Simulation summary

r2SCAN run on NiSi [Pnma], C-O pair (C off-centre on a vacant Ni site and O off-centre on a vacant Ni site), MnP type structure, 96-site supercell, 3.21 Å apart, on lattice sites 3.34 Å apart, sharing 1 host neighbour, C beside 4 Si and 1 Ni, O beside 3 Si (remark: not checked against measurements; may include binding to the vacancies beside the guests; the interaction reaches far, so further shells and periodic images may matter) finished: binding energy of the complex (positive if association is favoured) = -0.224 eV
PBEsol on rescaled r²SCAN geometries run on copper (Cu) [Fm-3m], substitutional-interstitial Ni-B pair (Ni on the Cu site), cell with 108 lattice sites, defect–defect distance 4.03 Å, 1 bridging host atom, B 6-fold coordinated to Cu (remark: not checked against measurements; the lone B has another site of nearly the same energy; may not be converged with the k-mesh) finished: binding energy of the complex (positive if association is favoured) = -0.002 eV
PBEsol on rescaled r²SCAN geometries run on Mo [Im-3m], Al-Cl pair (Al on Mo's site and Cl on Mo's site), 108-site supercell, 5.13 Å apart, on lattice sites 5.23 Å apart, sharing no host neighbours (remark: the same calculation in r2SCAN missed its lab check on indium's pairs in Cu and Ag; may not be converged with the k-mesh) finished: binding energy of the complex (positive if association is favoured) = -0.007 eV
PBEsol on rescaled r²SCAN geometries run on Ru [P63/mmc], Ta-C pair (Ta on Ru's site and interstitial C), 96-site supercell (remark: not checked against measurements) finished: maximum binding energy among the configurations examined (attraction positive) = 0.231 eV
PBEsol on rescaled r²SCAN geometries run on cobalt (Co) [Fm-3m], pair of carbon and hydrogen interstitials, 108-site supercell, C–H distance 4.31 Å, no shared host neighbors, C coordinated by 6 Co and H by 6 Co (remark: not checked against measurements) finished: binding energy of the complex (positive if association is favoured) = -0.010 eV